DFT results

compound; space group; system; functional; remark; change in the relaxed work of separation per Ir atom (its segregation energy from the crystal to the new surface, negative if it embrittles) [eV]; relative change in the relaxed work of separation (from the pure crystal's) [%]; relaxed work of separation (both faces together) [J/m²]
MoSi2; I4/mmm; cleavage through a sheet of Ir on Mo sites in the (001) plane, C11b structure, 2.44 Ir per nm² or 1 per 4 primitive cells of the plane, neutral cell, cut between atomic planes 1.33 Å apart, with Si outermost on both sides; RPBE on rescaled r2SCAN geometries; not checked against measurements; -1.34; -11.8; 3.83